Compound  Space group  System  Theory  Remark  Reciprocal of the direction-averaged inverse hole effective mass [m_e]
triclinic C6H4BrNO2  P1, No. 1  P = 2 GPa  PBEsol+D3(BJ)  doubtful  2.737